Simulation summary

compound; symmetry; system; method; ¹⁷O quadrupole coupling constant [MHz]; site spin magnetisation (Voronoi-cell integration) [electrons]
HfSiO4; I41/amd; P on Si's site next to Ti on Hf's site, charge -3, spin 1, about C1 symmetry, nucleus: O with 1 P at 1.56 Å and 1 Hf at 2.05 Å, 2.83 Å from the atom with the most spin; r²SCAN on HSE06 geometries; -5.71; 0.036